Computed values

formula	system	functional	remark	activation energy [eV]	E<sub>a</sub>,rev (from adsorbed products) [eV]	energetic span δE, max(E<sub>j</sub> − E<sub>i</sub>) with state j after state i, desorption included [eV]
amorphous SiO<sub>2</sub> surface with an OH density of 4.1 nm⁻²	reaction O-H* + O-Sb(OEt)2* → (O)2Sb(OEt)* + EtOH (later ligand exchange; following O-H* + Sb(OEt)3 → O-Sb(OEt)2* + EtOH; the grafted Sb is bonded to one O of the surface), 1.45 nm² supercell	r²SCAN+rVV10	this method missed its lab check on barriers; one patch of a glass that a learned potential made	0.66	0.08	0.82